DFT results

H⁺ dissociation from aqueous [PtCl3(H2O)]⁻ to form [PtCl3(OH)]²⁻ | LC-ωPBE-D3(BJ)/SMD//B3LYP-D4 with no outer waters and a literature proton hydration energy (remark: the same calculation in ωB97M-V/SMD missed its lab check; the method's mean absolute error on like measurements is 4.1 log units) | pK_a at 25 °C 11.2
the aqueous equilibrium [TiCl3(OH)(H2O)2] ⇌ [TiOCl3(H2O)2]⁻ + H⁺ | PBE0-D3(BJ)/SMD//B3LYP-D4 with 12 explicit outer waters (remark: the same calculation in ωB97M-V/SMD missed its lab check; the method's mean absolute error on like measurements is 2.2 log units) | pK_a at 25 °C 1.0
[Mo(OH)<sub>2</sub>(H<sub>2</sub>O)<sub>4</sub>]⁺(aq) = [Mo(OH)<sub>3</sub>(H<sub>2</sub>O)<sub>3</sub>](aq) + H⁺(aq) | ωB97M-V/C-PCM//B3LYP-D4 with no outer waters and a literature proton hydration energy (remark: the same calculation in ωB97M-V/SMD missed its lab check) | pK_a at 25 °C 7.0
H⁺ dissociation from aqueous [RuF4(H2O)2]⁻ to form [RuF4(OH)(H2O)]²⁻ | PBE0-D3(BJ)/SMD//B3LYP-D4 with no outer waters and a literature proton hydration energy (remark: the same calculation in ωB97M-V/SMD missed its lab check; the method's mean absolute error on like measurements is 4.1 log units) | pK_a at 25 °C 12.6